Simulation summary

r2SCAN run on BaCaZnSe3 (space group Cmcm), neutral V_Ba, periodic cell with 36 atoms finished: average outward breathing displacement of the defect's nearest neighbours = 0.064 Å, largest displacement of a host atom = 0.147 Å
r2SCAN run on Hf3Rh2NiInAl2 (space group Cm), neutral V_Al, periodic cell with 27 atoms (remark: doubtful: the result may have an error that comes from the set-up or the analysis) finished: average outward breathing displacement of the defect's nearest neighbours = -0.200 Å
r2SCAN run on Y2Sc2GaN5 (space group R3m), neutral V_Y (site 2 of 2), periodic cell with 30 atoms finished: average outward breathing displacement of the defect's nearest neighbours = 0.161 Å, largest displacement of a host atom = 0.172 Å
HSE06 run on Cd5HgTe6 (space group P1), neutral Hg-on-Te antisite (site 1 of 6), 24-atom cell finished: average outward breathing displacement of the defect's nearest neighbours = 0.077 Å, largest displacement of a host atom = 0.283 Å
r2SCAN run on InAlPSb (space group Pmc21), neutral V_In, periodic cell with 32 atoms finished: average outward breathing displacement of the defect's nearest neighbours = -0.287 Å, largest displacement of a host atom = 0.545 Å
r2SCAN run on Hf2Ru6C (space group Fm-3m), neutral Hf vacancy, 36-atom cell finished: average outward breathing displacement of the defect's nearest neighbours = -0.065 Å, largest displacement of a host atom = 0.075 Å
r2SCAN run on Pt5NiGeSi2 (space group C2), neutral Si_Ge, periodic cell with 36 atoms finished: average outward breathing displacement of the defect's nearest neighbours = -0.053 Å, largest displacement of a host atom = 0.065 Å
r2SCAN run on MgIr2O6 (space group P42/mnm), neutral V_Ir, periodic cell with 36 atoms finished: average outward breathing displacement of the defect's nearest neighbours = 0.165 Å, largest displacement of a host atom = 0.383 Å
r2SCAN run on ZrTiTa2N4 (space group Pmm2), neutral Ta_Ti, periodic cell with 32 atoms finished: average outward breathing displacement of the defect's nearest neighbours = -0.007 Å, largest displacement of a host atom = 0.021 Å
r2SCAN run on TaNb14Rh (space group P4/mmm), neutral V_Nb (site 2 of 5), periodic cell with 32 atoms finished: average outward breathing displacement of the defect's nearest neighbours = -0.091 Å, largest displacement of a host atom = 0.094 Å
r2SCAN run on ordered CaSe0.5Te0.5 (space group P4/mmm), neutral Te_Se, periodic cell with 32 atoms finished: average outward breathing displacement of the defect's nearest neighbours = 0.098 Å, largest displacement of a host atom = 0.103 Å
r2SCAN run on YAg4Al8 (space group C2/m), neutral V_Al (12-fold site), periodic cell with 26 atoms finished: average outward breathing displacement of the defect's nearest neighbours = -0.073 Å, largest displacement of a host atom = 0.353 Å
r2SCAN run on BaTiF5 (space group C2/c), neutral F vacancy (site 1 of 3), 42-atom cell finished: average outward breathing displacement of the defect's nearest neighbours = -0.046 Å, largest displacement of a host atom = 0.214 Å
PBEsol run on Ga5Al2PAs6 (space group I-4m2), neutral V_Ga (site 1 of 3), periodic cell with 28 atoms finished: average outward breathing displacement of the defect's nearest neighbours = -0.192 Å, largest displacement of a host atom = 0.315 Å
r2SCAN run on Au3Ag2In4 (space group P3m1), neutral Ag_Au (next to 1 Ag and 7 In), periodic cell with 36 atoms finished: average outward breathing displacement of the defect's nearest neighbours = 0.002 Å, largest displacement of a host atom = 0.016 Å
r2SCAN run on ordered Sn0.375Si0.125Ge0.5 (space group Amm2), neutral Ge_Si, periodic cell with 32 atoms finished: average outward breathing displacement of the defect's nearest neighbours = 0.039 Å, largest displacement of a host atom = 0.042 Å
r2SCAN run on Sn3Ge4Si5 (space group Pm), neutral V_Si (site 5 of 5), periodic cell with 24 atoms finished: average outward breathing displacement of the defect's nearest neighbours = -0.572 Å, largest displacement of a host atom = 2.168 Å
r2SCAN run on Ca2NiSn2 (space group C2/m), neutral V_Ni, periodic cell with 30 atoms finished: average outward breathing displacement of the defect's nearest neighbours = 0.092 Å, largest displacement of a host atom = 0.116 Å
r2SCAN run on ordered TaW0.75Mo0.25 (space group Pmmm), neutral V_W (site 2 of 2), periodic cell with 32 atoms finished: average outward breathing displacement of the defect's nearest neighbours = -0.058 Å, largest displacement of a host atom = 0.064 Å
r2SCAN run on ThCr2Si2-type SrCo2Si2 (space group I4/mmm), neutral Si_Co, periodic cell with 25 atoms finished: average outward breathing displacement of the defect's nearest neighbours = 0.121 Å, largest displacement of a host atom = 0.132 Å
r2SCAN run on YScN2 (space group Pmm2), neutral Sc_Y (site 3 of 4), periodic cell with 32 atoms finished: average outward breathing displacement of the defect's nearest neighbours = -0.058 Å, largest displacement of a host atom = 0.082 Å
PBEsol run on GdFe5 (space group P6/mmm), neutral V_Fe (8-fold site), periodic cell with 36 atoms finished: average outward breathing displacement of the defect's nearest neighbours = 0.015 Å, largest displacement of a host atom = 0.064 Å
r2SCAN run on BaMg2Au2 (space group I4/mmm), neutral V_Au, periodic cell with 25 atoms finished: average outward breathing displacement of the defect's nearest neighbours = 0.070 Å, largest displacement of a host atom = 0.155 Å
r2SCAN run on LiSnAs (space group R-3m), neutral Sn_Li, periodic cell with 24 atoms finished: average outward breathing displacement of the defect's nearest neighbours = 0.073 Å, largest displacement of a host atom = 0.275 Å